| Compound | Space group | Case | Functional | Result |
|---|---|---|---|---|
| Co7NiSi16 | Fm-3m | - | GGA-PBEsol | mass density 5.08 g/cm3; energy above the lowest-energy combination of other phases -1 meV/atom; density of states at the Fermi energy 0.32 per eV per atom |
| Ca₂VPt₇P₃ | I-4m2, No. 119 | - | r²SCAN | mass density 12.12 g/cm3; energy above the lowest-energy combination of other phases -14 meV/atom; atomization energy per atom 5.46 eV atom⁻¹; density of states at the Fermi energy 0.39 per eV per atom |
| Ba3Au4Ga4 | Immm | (114) surface | r²SCAN | E_surf 0.60 J/m² |
| Bi₆WO₁₂ | R-3, No. 148 | - | r2SCAN+rVV10 | elongation of the crystal's equilibrium form 1.42; flatness of the equilibrium crystal shape 1; relative area of the most exposed facet family in the Wulff construction 33 %; weighted surface energy of the Wulff shape 0.53 J/m²; formation energy ΔEf for a 5 nm crystallite -1.528 eV atom⁻¹; sphericity of the Wulff shape 0.92 |